1. trigonal Ru₃RhPt₂ [P3m1, #156]: DFT (PBEsol) volume 14.0 A^3/atom
2. tetragonal Hf₂VAl [P4/mmm, #123]: SevenNet-l3i5 (machine-learned potential) Voigt–Reuss–Hill shear modulus 35.69 GPa, Young's modulus (Voigt–Reuss–Hill average) 98.14 GPa, elastic constant C11 183.3 GPa, elastic constant C12 116.8 GPa, elastic constant C13 112.8 GPa, elastic constant C33 141.8 GPa